DFT results

Q: What does r2SCAN+rVV10 give for the reaction O-H* + InMe3 → O-InMe2* + CH4 (first ligand exchange) on chlorinated α-Al2O3(0001), with 5.1 terminal Cl and 5.1 bridging OH per nm² (1.37 nm² cell)?
A: The length of the new In-O bond in the product is 2.54 Å.